Calculated properties

Crystal  Symmetry  Case  Theory  Remark  Result
hafnium zirconium carbide Hf3ZrC4  P4/mmm  -  r²SCAN+rVV10+SOC  doubtful: it includes the strain energy of another functional's geometry  formation energy per atom -1.14 eV/atom
SiC  P3m1  Re substituting for Si (site 1 of 5), 1 in 20  AM05  doubtful  net spin magnetic moment per cell 0.000 Bohr magnetons; highest spin magnetic moment among all atomic sites 0.000 Bohr magnetons
Mo2Mn3Co  R-3m  -  SG4  -  average volume per atom 11.9 Å3/atom
La4MgIn3  R-3m  -  HSE  -  DOS within ~0.4 eV of EF 0.564 states/eV per atom
Zn2SnGeW2O12  P-3  -  r²SCAN  -  average volume per atom 10.7 Å3/atom
hafnium titanium tin sulfide HfTiSnS6  Cm  neutral interstitial fluorine (F_i), 27 atoms per supercell, pure elements as reference  DFT-LDA  doubtful: it includes the strain energy of another functional's geometry  energy of formation -2.76 eV
tellurium  Pm-3m  (001) surface, 9.7-Å-thick slab  GGA-PBEsol  doubtful  DOS within ~0.2 eV of EF 0.719 states/eV per atom
intermetallic Nb4Mn3Fe  Pmmm  neutral niobium-on-manganese antisite defect (Nb_Mn) (site 2 of 2), periodic cell with 32 atoms  BEEF-vdW  -  DOS within ~0.4 eV of EF 0.664 states/eV per atom; spin polarization near the Fermi level 20.12 %; net spin magnetic moment per cell 1.849 Bohr magnetons; highest spin magnetic moment among all atomic sites 0.921 Bohr magnetons
Sn2TiO4  P42/mbc  As substituting for Ti, 1 in 4  r²SCAN  -  substitution energy 7.35 eV
RhPCl2  P3m1  -  HLE17  -  effective mass of electrons 0.80 m_e
Sc5Ga2Te  Fmmm  Zn substituting for Ga, 1 in 8  HSE  -  DOS within ~0.4 eV of EF 0.681 states/eV per atom
NbMo5Pt2  P-4m2  Pd substituting for Pt, 1 in 8  r²SCAN  -  lattice parameter a 5.009 Å; c-axis lattice parameter 5.024 Å; ⟨dNN⟩ (dopant site, 12-fold coordination) 2.799 Å; ΔV_atom/V_atom -0.084 %